Calculated properties

At the harmonic transition-state theory on RPBE//rev-vdW-DF2 level, the Ir(CH₂CHCH₂)* ⟶ Ir* + CH₂CHCH₂* dissociation on the mixed Al/Ir-terminated (110) facet of IrAl (remark: DFT didn't follow the whole path) shows a log10 of the forward rate constant in s⁻¹ (200 °C) of -6.6, a log10 of the forward rate constant in s⁻¹ (300 °C) of -3.2, a log10 of the forward rate constant in s⁻¹ (400 °C) of -0.9 and a log10 of the backward rate constant in s⁻¹ (300 °C, per site at unit coverages) of 4.2.
According to DFT-HSE06, the (11-23) twin boundary in corundum Al2O3 (remark: from thin grains and few k-points, so it can be tenths of an eV off; the two grains' band edges are offset, which narrows the gap) has a theoretical band gap of 7.03 eV, a highest occupied level relative to the bulk valence band maximum of 0.73 eV and a lowest empty level relative to the bulk conduction band minimum of -0.19 eV.
At the r2SCAN with semicore states level, a Zn atom (bonded to 4 O at 1.92 to 2.05 Å) in a-InZnO (In:Zn = 1:2) (defect-free quenched configuration #2) (remark: such values missed their lab check; a learned potential made the glass) shows a quadrupole coupling C_Q of ⁶⁷Zn of 29.6 MHz.
At the LAK on r2SCAN geometries level, an In atom (bonded to 5 O; to 6 O without the defect; 2.34 Å from the defect) at an O vacancy (charge 0; the missing O was bonded to 3 In and 1 Zn; nearest metals In at 1.5 Å, Zn at 1.8 Å, In at 2.3 Å, In at 2.9 Å and Zn at 3.3 Å) in In-Ga-Zn oxide (amorphous, 5:1:6 metal atomic ratio) (remark: such values missed their lab check, which had only other elements; a learned potential made the glass) shows a quadrupole coupling C_Q of ¹¹⁵In of 253 MHz.
At the DFT-PBEsol level, B2 MgTl (Pm-3m) shows a lattice constant a of 3.619 Å. Experiment gives it a = 3.635 Å (CsCl type (B2)).
At the r2SCAN+rVV10 level, a polar Pca2_1 Hf₀.₅Zr₀.₅O₂(111) slab between the (0001) faces of two ruthenium electrodes shorted together (6 cation planes thick, ordered alloy, hcp Ru strained to fit the film, abrupt single-domain model, polarization counted from cubic fluorite, with W in place of all the outermost cations and 1 O added for each outermost cation at its top interface) (remark: not checked against measurements; such voltages were far off in lab checks, mostly with the wrong sign) shows a built-in voltage (top electron barrier minus bottom, at zero displacement field) of -0.34 V.
At the r2SCAN+rVV10 level, the Ruddlesden-Popper phase Sr₂SnO₄ (stress-free P42/ncm structure, axes of the undistorted Ruddlesden-Popper cell, a ≤ b) (remark: this method missed its lab check) shows a soft-mode frequency along a of 142 cm-1, a soft-mode frequency along b of 142 cm-1, a soft-mode frequency along c of 186 cm-1, a soft-mode share of the ionic permittivity along a of 0.31, a soft-mode share of the ionic permittivity along b of 0.31 and a soft-mode share of the ionic permittivity along c of 0.43.
According to DFT-r2SCAN, nitrogen substituting for oxygen in amorphous InGaZnO₄ with a low density of 4.75 g/cm³ (O site with Ga–O = 1.84 Å and In–O = 2.04, 2.11 Å before defect formation) (remark: a learned potential made the glass; not checked against measurements, and a related check on crystals missed; the RPA puts such levels lower in energy; one site in one model) has a transition level below conduction band (+1/-1) of 0.95 eV.
At the DFT-r2SCAN level, the fcc Cu(111) / AlAu2-terminated P21/m AuAl(101) junction (listed from the bottom up, matched at 11:2 surface cells, strained by up to 2.1%, each crystal's close-packed rows turned from the last one's by 7°) (remark: an idealized interface) shows a net Bader charge per area of the lower Cu of -0.8 e/nm² and a net Bader charge per area of the upper AuAl of 0.8 e/nm².
At the transition-state theory on rev-vdW-DF2//r2SCAN+rVV10 level, the reaction N-H* + Hf(OiPr)4 → N-Hf(OiPr)3* + iPrOH (Hf(OiPr)4 = tetraisopropoxohafnium) at a full inhibitor layer of acetic acid (bound by AcOH + NH2* → C2H3O2* + NH3; 4.3 per nm²) on a-Si₃N₄ surface bearing 4.3 NH₂ groups and 4.3 NH groups per nm² (1.16 nm² periodic slab, gas held at 10 Pa) (remark: not checked against measurements; its edge-sharing tetrahedra may be unusually reactive; one patch of a glass that a learned potential made; the slab has a lower form; with estimated vibrations) shows a log10 of the reverse rate constant in s⁻¹ (250 °C) of 9.3 and a log10 of the reaction probability per collision (250 °C) of -19.3.
At the RPBE on r2SCAN geometries level, vacancy-assisted lithium migration in copper (Fm-3m) (replacing copper, with a copper-site vacancy as its partner) (remark: the same calculation in r2SCAN missed its lab check on differences between solutes) shows an activation energy of diffusion with equilibrium vacancies of 1.57 eV and an activation energy of diffusion at a fixed vacancy concentration of 0.61 eV.
According to r2SCAN + a Boltzmann size-effect model, Pd₃In (Pm-3m) ((111) surface orientation, [10-1] transport direction, no grain boundaries, purely diffuse surface scattering) (remark: not checked against measurements; its bulk resistivity comes from a calculation that missed its lab check) has a square-wire resistivity at 295 K (5 nm wide) of 32.4 μΩ cm, a square-wire resistivity at 295 K (10 nm wide) of 21.1 μΩ cm and a square-wire resistivity at 295 K (20 nm wide) of 15.4 μΩ cm.
At the PBE0-D3(BJ)//ωB97X-D3(BJ) level, the gas-phase DEA reaction TaFCl₂ + e⁻ → TaFCl + Cl⁻ (remark: not checked against measurements; a ground state's spin is unsure) shows a thermochemical threshold energy at 0 K of 1.28 eV.
According to r2SCAN-D4/SMD//B3LYP-D4 with 12 explicit outer waters, the binding of C₂H₅NO₂ to [TiO(OH)₄]²⁻ in water to give [TiO(C₂H₄NO₂)(OH)₃(H₂O)]²⁻ (ligand, in any protonation state: glycinate) (remark: not checked against measurements, and ωB97M-V/SMD's mean absolute error on binding constants is 1.8 log units) has a log10 of the equilibrium constant at 25 °C of -0.3.
At the PBE0-D3(BJ)//ωB97X-D3(BJ) level, the gas-phase dissociative electron attachment e⁻ + SbH2(SMe) → SbH2 + SMe⁻ (remark: not checked against measurements) shows a thermochemical threshold energy at 0 K of 0.66 eV.
According to transition-state theory on optB88-vdW//r2SCAN+rVV10, the reaction O-H* + HfCl4 → O-HfCl3* + HCl at a full inhibitor layer of tris(dimethylamino)(methyl)silane (bound by SiMe(NMe2)3 + H* → SiC5H15N2* + C2H7N; 1.4 per nm²) on a-SiO₂ (4.1 OH/nm²) (1.45 nm² periodic slab, gas held at 10 Pa) (remark: not checked against measurements; one patch of a glass that a learned potential made; the slab has a lower form; with estimated vibrations) has a Arrhenius activation energy of the reaction from the adsorbed state (250 °C) of 0.70 eV, a log10 of the rate constant of the reaction from the adsorbed state in s⁻¹ (250 °C) of 6.4 and a log10 of the reaction probability per collision (250 °C) of -2.8.
At the PBE0-D3(BJ)//ωB97X-D3(BJ) level, the gas-phase dissociative electron attachment e⁻ + SnH(OH)2 → Sn(OH)2⁻ + H (remark: not checked against measurements) shows a thermochemical threshold energy at 0 K of 0.35 eV.
According to DFT-PBEsol, interfacial Sn in the Cu(111)/SiO₂(0001) coincidence interface (crystalline SiO₂, α-quartz structure, O-terminated) (area per solute 0.66 nm², supercell with 4:1 surface cells, rotation angle 0°, in-plane strains in SiO₂ of 2.8% and 2.8%) (remark: the same calculation in r2SCAN missed its lab check; an idealized interface, with no sites tried inside the SiO2; the conductor would break within itself first; the bare oxygen-rich face may have a lower form) has a Rice-Wang change in the work of separation per solute atom (negative if embrittling) (solute on the Cu fracture surface) of -1.06 eV.
At the ωB97X-D3(BJ) level, the transition state of the gas-phase reaction Ru(cyclo[CHCHCHCHN])(EtCp) + C6H5OH → Ru(OC6H5)(EtCp) + cyclo[CHCHCHCHNH] (singlet path; second reactant: a molecular model of a phenolic hydroxyl; surface modeled: an oxidised carbon mask, or a resist) shows a Ru-N distance (breaking bond) of 2.86 Å, a Ru-N Mayer bond order (breaking bond) of 0.04, a H-O distance (breaking bond) of 1.28 Å, a H-O Mayer bond order (breaking bond) of 0.38, a Ru-O distance (forming bond) of 2.22 Å and a Ru-O Mayer bond order (forming bond) of 0.32.
At the transition-state theory on HSE06-D3(BJ)//r2SCAN+rVV10 level, the reaction SiHCl3(g) → SiHCl2* + Cl* (dissociative adsorption) at the two atoms of one dimer (bare Si and bare Si) on H-terminated Si₀.₇₅Ge₀.₂₅(001)-(2×1) apart from the reaction site (2.41 nm² surface cell) (remark: r2SCAN+rVV10 missed its lab check on barriers; one random arrangement of the alloy) shows a log10 of the rate constant of crossing the barrier in s⁻¹ (from the adsorbed state, 800 °C) of 11.1 and a log10 of the rate constant of crossing the barrier in s⁻¹ (from the adsorbed state, 1000 °C) of 11.2.
According to r2SCAN on r2SCAN+rVV10 geometries, the reaction Si-N + CH3OH → Si-OCH3 + H-N of one molecule with one Si-N bond in amorphous SiCN:H dielectric whose H atomic fraction is 39% (represented by Si₃₆N₂₂C₂₈H₅₄) (for one 1.75 Å bond between the attacked Si (bound to 1 H, 3 N) and the leaving N (bound to 3 Si, at 113° and 122° to the bond), selected for a low-energy transition state) (remark: not checked against measurements; the glass is a bond-switching model) has an energy of the molecule beside the bond before it reacts (relative to the free gas and the empty glass) of -0.28 eV.
According to scalar-relativistic r2SCAN, a neutral Xe atom interacting with a neutral Pb atom in vacuum (energy: CM frame, scattering: classical, potential: repulsive part, state: lowest found) (remark: not checked against measurements) has a momentum-transfer cross section (at 100 eV) of 6.48 Å², a momentum-transfer cross section (at 300 eV) of 4.13 Å², a momentum-transfer cross section (at 1000 eV) of 2.39 Å² and a momentum-transfer cross section (at 3000 eV) of 1.32 Å².
At the DFT-r2SCAN level, an O atom (neighbours In at 2.14 Å (which has 5 O), In at 2.14 Å (5 O), In at 2.22 Å (5 O); 2.38 Å from the defect) at an O vacancy (charge +1; the missing O was bonded to 4 In; nearest metals In at 1.9 Å, In at 2.2 Å, In at 2.2 Å, In at 2.7 Å and In at 4.0 Å) in amorphous-phase In₂O₃ (remark: a learned potential made the glass; it may ionize in a larger cell; this form is never the stable one in HSE06) shows a net s spin on the atom (in its PAW sphere) of 0.003 electrons and a net p spin on the atom (in its PAW sphere) of 0.040 electrons.
According to r2SCAN+rVV10//rev-vdW-DF2, an adlayer of iPr-dad on Co/Si-terminated CoSi2(110) (1.62 nm² cell, iPr-dad: 1,4-diisopropyl-1,4-diazabutadiene) (remark: not checked against measurements; a forced packing, past saturation) has a mean adsorption energy per adsorbate (negative if bound) (3.1 per nm²) of -1.04 eV.
At the transition-state theory on optB88-vdW//r2SCAN+rVV10 level, the reaction HfCp2Me2 → Hf(C5H5)2Me* + Me* (HfCp2Me2 = bis(cyclopentadienyl)dimethylhafnium) at a full inhibitor layer of butanal (bound by butanal → C4H7O* + ½ H2; 4.0 per nm²), less one molecule per cell, on clean (110) facet of W (1.48 nm² periodic slab, gas held at 10 Pa) (remark: not checked against measurements; a higher saddle may lie on the way; from a constrained structure, not a true saddle; other bonds change too; the inhibitors move aside, over an unknown barrier; the top may be a constrained point on the way into the layer; with estimated vibrations) shows a log10 of the net rate per site in s⁻¹, ignoring competing reactions (150 °C) of 2.9, a log10 of the net rate per site in s⁻¹, ignoring competing reactions (250 °C) of 1.3 and a log10 of the net rate per site in s⁻¹, ignoring competing reactions (350 °C) of -1.5.
According to LAK on r2SCAN geometries, an O atom (bonded to 2 In and 2 Zn at 2.01 to 2.25 Å) in In-Ga-Zn oxide (amorphous, 3:1:1 metal atomic ratio) (defect-free quenched configuration #4) (remark: such values missed their lab check; a learned potential made the glass) has a quadrupole coupling C_Q of ¹⁷O of 3.67 MHz.
At the r2SCAN+rVV10 level, polar orthorhombic (Pca21) HfO2 with Al on 12.5% of the cation sites and compensating vacancies on 3.12% of the O sites, with the dopants clustered on neighbouring sites (stress-free, Hf28Al4O62 cell) shows a mean Born effective charge of Al of 3.22 e, a mean Born effective charge of Hf of 5.12 e and a mean Born effective charge of O of -2.52 e.
According to DFT-r2SCAN, an O atom (bonded to 1 In, 1 Ga and 2 Zn at 1.89 to 2.20 Å) in In-Ga-Zn oxide (amorphous, 4:2:3 metal atomic ratio) (defect-free quenched configuration #1) (remark: such values missed their lab check; a learned potential made the glass) has a quadrupole coupling C_Q of ¹⁷O of 3.03 MHz and a field-gradient asymmetry η of 0.28.
According to HSE06 on r2SCAN geometries, an O atom (neighbours Zn at 1.86 Å (which has 3 O), Zn at 2.00 Å (4 O), Zn at 2.03 Å (4 O), In at 2.17 Å (5 O); 2.91 Å from the defect) at an O vacancy holding one H (charge +1; as H on metal; the missing O was bonded to 1 In and 2 Zn; nearest metals Zn at 1.9 Å, In at 2.1 Å, Zn at 2.4 Å, Zn at 3.0 Å and Zn at 3.0 Å) in In-Ga-Zn oxide (amorphous, 1:3:6 metal atomic ratio) (remark: such values missed their lab check; a learned potential made the glass) has a quadrupole coupling C_Q of ¹⁷O of -2.01 MHz and a field-gradient asymmetry η of 0.67.
According to HSE06 (partly with r2SCAN force constants) + T-matrix and Boltzmann transport, the In_{Al} defect in zinc-blende aluminum phosphide (neutral point defects, number density 1·10²⁰ cm⁻³) (remark: the same calculation in r2SCAN missed its lab check) has a lattice thermal conductivity at 300 K (with only the defect's mass change) of 47.4 W/(m K) and a lattice thermal conductivity at 300 K (with only the defect's force-constant change) of 92.0 W/(m K).
According to DFT-PBEsol, the close-packed step with a triangular microfacet (type B) between (111) terraces of aluminum (Fm-3m) (mean for Al atoms coordinated by 9 atoms within 3.41 Å, non-reconstructed (553) vicinal with single-height steps separating terraces of width 10.7 Å) has an outward displacement from the bulk site (normal to the vicinal surface) of 0.03 Å and a mean change in its bond lengths from the bulk of -0.5 %.
At the DFT-PBEsol level, Pca2₁ Hf₀.₅Zr₀.₅O₂ with 6.25% Gd on cation sites, compensated by vacancies on 1.56% of O sites (uniform switching through the tetragonal structure, (111) film, ε_biax = -2%, one quasirandom Hf₁₅Zr₁₅Gd₂O₆₃ cell) (remark: the same calculation in r2SCAN+rVV10 missed its lab check; real films switch at far lower fields) shows an intrinsic coercive field from the path's steepest slope (forward) of 8.3 MV/cm and an intrinsic coercive field from the path's steepest slope (backward) of 6.5 MV/cm.